Cu2SiSe3 [Cc], (001) surface, ending in half a plane of Se over 2 Cu, from the bulk band edges by r²SCAN => electron affinity 5.13 eV
LiPdGaF6 [P-31c], (10-10) surface, ending in half a plane of Pd2F4 over LiGaF4, from the bulk band edges by HSE => electron affinity 4.67 eV